Computed values

compound & system & method & remark & highest occupied energy level vs. that of the polar Pca2_1 polymorph, aligned on the anions [eV] & lowest unoccupied level relative to that of the polar Pca21 phase, aligned at the anions [eV] \\
\hline
non-polar orthorhombic (Pbcn) HfO2 with Al on 6.25% of the cation sites and Mo on 3.12% of the cation sites & stress-free, one quasi-random Hf29Al2MoO64 cell & HSE06 on r²SCAN+rVV10 geometries & not checked against measurements & -0.28 & 0.00 \\